Computed values

1. Ga6Cu4La [P-6m2, no. 187]: HISS DOS within ~0.4 eV of EF 0.255 states/eV per atom
2. NiHf4Si [I422, no. 97], manganese substituting for nickel, 1 in 4: DFT-r2SCAN (remark: doubtful: the average over energy may be far from the value at the Fermi level itself, and can even change the other way) DOS within ~0.4 eV of EF 0.978 states/eV per atom
3. AlMoV2 [Ama2, no. 40]: BEEF-vdW DOS within ~0.4 eV of EF 1.196 states/eV per atom
4. Au3Ag2In3 [C2/m], neutral Ag interstitial, 24-atom cell: DFT (LDA) DOS within ~0.4 eV of EF 0.294 states/eV per atom
5. Ti2NbRh3 [P4/mmm], neutral Nb vacancy, 24-atom cell: optB86b-vdW DOS within ~0.4 eV of EF 0.945 states/eV per atom
6. InAu5Ge [P4/mmm, no. 123], silicon substituting for indium, 1 in 4: DFT-PBEsol DOS within ~0.4 eV of EF 0.323 states/eV per atom
7. Ru3TaB [Pm-3m, no. 221], neutral ruthenium-on-boron antisite defect, 40-atom cell: BLYP DOS within ~0.4 eV of EF 0.501 states/eV per atom
8. beta-MoGe2 [I4/mmm], Cd substituting for Ge, 1 in 18: rVV10 DOS within ~0.4 eV of EF 0.340 states/eV per atom
9. Sn2Ti [Fddd, no. 70], neutral tin vacancy defect (4-fold site), 36-atom cell: DFT-PBEsol DOS within ~0.4 eV of EF 0.796 states/eV per atom
10. MoTiW2Te8 [P-6m2, no. 187], neutral titanium-on-tungsten antisite defect, 36-atom cell: HSE12s DOS within ~0.4 eV of EF 0.236 states/eV per atom
11. VNb2Si2 [P4/mbm, no. 127], neutral silicon vacancy defect, 30-atom cell: DFT-PBEsol DOS within ~0.4 eV of EF 0.657 states/eV per atom
12. AgRuSc4 [P4/mmm, no. 123], osmium substituting for ruthenium, 1 in 4: DFT-PBEsol DOS within ~0.4 eV of EF 1.215 states/eV per atom
13. Sn4HgPt3La2 [P-4m2, no. 115]: optPBE-vdW DOS within ~0.4 eV of EF 0.444 states/eV per atom
14. Heusler AlNi2V: r2SCAN+SOC DOS within ~0.4 eV of EF 0.925 states/eV per atom
15. GaPdRuZr [I-4m2, no. 119], neutral zirconium vacancy defect, 32-atom cell: DFT-HSE06 DOS within ~0.4 eV of EF 0.328 states/eV per atom
16. BiSn3Pd12 [P4/mmm, no. 123]: DFT-r2SCAN DOS within ~0.4 eV of EF 0.289 states/eV per atom
17. TiSnS2Se2 [P-1, no. 2]: rev-vdW-DF2 DOS within ~0.4 eV of EF 0.298 states/eV per atom
18. TaGe2 [P3212]: r2SCAN+rVV10 DOS within ~0.4 eV of EF 0.300 states/eV per atom
19. L11 PtCu [R-3m]: DFT-r2SCAN DOS within ~0.4 eV of EF 0.479 states/eV per atom
20. Zr2CuSi4 [Cmcm]: DFT (LDA) DOS within ~0.4 eV of EF 0.283 states/eV per atom
21. Cu2Mg2Ca [I4/mmm, no. 139]: optB86b-vdW DOS within ~0.4 eV of EF 0.473 states/eV per atom
22. Y3Ir2Ga9 [C2/m], neutral O interstitial, 28-atom cell: DFT-r2SCAN DOS within ~0.4 eV of EF 0.245 states/eV per atom
23. Co3VSe4 [P-43m, no. 215], arsenic substituting for selenium, 12.5% As: DFT-PBEsol DOS within ~0.4 eV of EF 0.887 states/eV per atom
24. Co2Mn27 [Cm, no. 8], close pair: DFT-r2SCAN (remark: doubtful) DOS within ~0.4 eV of EF 0.769 states/eV per atom, DOS spin polarization near EF -3.90 %, M_tot per cell 29.06 Bohr magnetons, largest single-site spin moment (m_max) 3.896 Bohr magnetons, pair association energy (negative favors association) -1.545 eV